DFT results

magnesium rhenium arsenide MgReAs2 in R3m, rhombohedral; rev-vdW-DF2; density of electronic states g(E) within roughly 0.2 eV on either side of the Fermi level 0.877 states/eV per atom; mean carrier speed at the Fermi energy 2.600 10⁵ m/s
intermetallic CoNiAl2 in Pm, monoclinic, +0.8% biaxial strain in the (001) plane; GGA-PBEsol; density of electronic states g(E) within roughly 0.2 eV on either side of the Fermi level 0.649 states/eV per atom; spin polarization ratio near the Fermi energy -14.27 %; largest atomic spin magnetic moment 0.494 μB; energy relative to the unstrained structure 1.471 meV per atom; avg. in-plane stress (+ = tension) 2.540 GPa